Simulation summary

r2SCAN run on monoclinic Ag13In5 (space group #6) finished: nearest-neighbour Ag–Ag distance = 2.76 Å, minimum silver–indium bond distance d_min = 2.81 Å
r²SCAN+U run on monoclinic NaNp2Cl8 (space group #12) finished: minimum neptunium–chlorine bond distance d_min = 2.58 Å, minimum sodium–chlorine bond distance d_min = 2.67 Å
r²SCAN+U run on monoclinic Na2Mn2Si2O7 (space group #14) finished: minimum silicon–oxygen bond distance d_min = 1.61 Å, minimum manganese–oxygen bond distance d_min = 2.02 Å, minimum sodium–oxygen bond distance d_min = 2.28 Å
r2SCAN run on monoclinic Y3CoSn3 (space group #12) finished: minimum cobalt–tin bond distance d_min = 2.61 Å, nearest-neighbour Sn–Sn distance = 2.95 Å, minimum yttrium–tin bond distance d_min = 3.05 Å, minimum yttrium–cobalt bond distance d_min = 3.11 Å
r2SCAN run on BaCu2Se2 (space group P-3m1) finished: minimum copper–selenium bond distance d_min = 2.51 Å, minimum barium–selenium bond distance d_min = 3.22 Å
r2SCAN run on rhombohedral CePuMg2Hg4 (space group #166) finished: minimum magnesium–mercury bond distance d_min = 3.10 Å, minimum plutonium–mercury bond distance d_min = 3.11 Å, minimum cerium–mercury bond distance d_min = 3.17 Å
r²SCAN+U run on cubic YNi4Au3O12 (space group #204) finished: minimum nickel–oxygen bond distance d_min = 1.96 Å, minimum gold–oxygen bond distance d_min = 2.00 Å, minimum yttrium–oxygen bond distance d_min = 2.53 Å
r²SCAN+rVV10 run on monoclinic C16H12CdN2O8 (space group #13) finished: minimum hydrogen–carbon bond distance d_min = 1.08 Å, minimum carbon–oxygen bond distance d_min = 1.24 Å, minimum nitrogen–carbon bond distance d_min = 1.35 Å, nearest-neighbour C–C distance = 1.38 Å, minimum cadmium–oxygen bond distance d_min = 2.20 Å
r²SCAN+rVV10 run on C15H9NO2 (space group P-1) finished: minimum carbon–hydrogen bond distance d_min = 1.08 Å, minimum carbon–oxygen bond distance d_min = 1.22 Å, minimum carbon–nitrogen bond distance d_min = 1.30 Å, nearest-neighbour C–C distance = 1.38 Å
r²SCAN+U run on Ca8Fe5W3O24 (space group P-1) finished: minimum tungsten–oxygen bond distance d_min = 1.91 Å, minimum iron–oxygen bond distance d_min = 1.94 Å, minimum calcium–oxygen bond distance d_min = 2.27 Å
r²SCAN+U run on orthorhombic ordered Ba0.5Sr3.5CoFe3O12 (space group #38) finished: minimum iron–oxygen bond distance d_min = 1.88 Å, minimum cobalt–oxygen bond distance d_min = 1.91 Å, minimum strontium–oxygen bond distance d_min = 2.68 Å, minimum barium–oxygen bond distance d_min = 2.77 Å
r²SCAN+rVV10 run on monoclinic Cu2CdTe3O8Cl2 (space group #13) finished: minimum tellurium–oxygen bond distance d_min = 1.88 Å, minimum copper–oxygen bond distance d_min = 1.90 Å, minimum cadmium–oxygen bond distance d_min = 2.31 Å, minimum cadmium–chlorine bond distance d_min = 2.56 Å
r2SCAN run on CrPd9Cu2 (space group P4/mmm) finished: minimum palladium–copper bond distance d_min = 2.71 Å, nearest-neighbour Pd–Pd distance = 2.72 Å, minimum chromium–palladium bond distance d_min = 2.73 Å
r²SCAN+rVV10 run on tetragonal Cs2ReBr5F (space group #107) finished: minimum rhenium–fluorine bond distance d_min = 1.95 Å, minimum rhenium–bromine bond distance d_min = 2.52 Å, minimum cesium–bromine bond distance d_min = 3.72 Å
r²SCAN+rVV10 run on triclinic Gd7CoI12 (space group #1) finished: minimum gadolinium–cobalt bond distance d_min = 2.59 Å, minimum gadolinium–iodine bond distance d_min = 3.05 Å
r2SCAN run on tetragonal Cu4AlS4 (space group #121) finished: minimum aluminum–sulfur bond distance d_min = 2.30 Å, minimum copper–sulfur bond distance d_min = 2.31 Å
r²SCAN+rVV10 run on K2CrSb2S6 (space group C2/m) finished: minimum chromium–sulfur bond distance d_min = 2.43 Å, minimum antimony–sulfur bond distance d_min = 2.66 Å, minimum potassium–sulfur bond distance d_min = 3.13 Å
r2SCAN run on trigonal EuCrPoO6 (space group #163) finished: minimum chromium–oxygen bond distance d_min = 1.94 Å, minimum polonium–oxygen bond distance d_min = 2.08 Å, minimum europium–oxygen bond distance d_min = 2.38 Å
r2SCAN run on cubic ScMnRuH6 (space group #216) finished: minimum ruthenium–hydrogen bond distance d_min = 1.69 Å, minimum manganese–hydrogen bond distance d_min = 2.33 Å, minimum scandium–hydrogen bond distance d_min = 2.33 Å
r²SCAN+U run on monoclinic Na3V(AsO4)(CO3) (space group #11) finished: minimum carbon–oxygen bond distance d_min = 1.28 Å, minimum arsenic–oxygen bond distance d_min = 1.68 Å, minimum vanadium–oxygen bond distance d_min = 2.10 Å, minimum sodium–oxygen bond distance d_min = 2.30 Å
r²SCAN+rVV10 run on triclinic UBrCl4 (space group #2) finished: minimum uranium–chlorine bond distance d_min = 2.47 Å, minimum uranium–bromine bond distance d_min = 2.61 Å
r2SCAN run on orthorhombic Mg2Co2Al (space group #71) finished: nearest-neighbour Co–Co distance = 2.36 Å, minimum cobalt–aluminum bond distance d_min = 2.40 Å, minimum magnesium–cobalt bond distance d_min = 2.68 Å
r²SCAN+rVV10 run on triclinic Al(NH3)3Cl3 (space group #2) finished: minimum nitrogen–hydrogen bond distance d_min = 1.02 Å, minimum aluminum–nitrogen bond distance d_min = 1.98 Å, minimum hydrogen–chlorine bond distance d_min = 2.29 Å, minimum aluminum–chlorine bond distance d_min = 2.33 Å
r²SCAN+U run on Na2MnGa2O6 (space group C2/m) finished: minimum manganese–oxygen bond distance d_min = 1.91 Å, minimum gallium–oxygen bond distance d_min = 1.98 Å, minimum sodium–oxygen bond distance d_min = 2.37 Å